Calculated properties

Formula; Symmetry; Case; Functional; Result
Cs2RbTlF4 (cesium rubidium thallium fluoride); P2/m; -; r2SCAN meta-GGA; lowest ω_opt(Γ) (< 0 if imaginary) -32.95 1/cm
RuO4 (ruthenium oxide); C2/c; at a pressure of 6 GPa; r2SCAN+D3(BJ); theoretical Eg 2.35 eV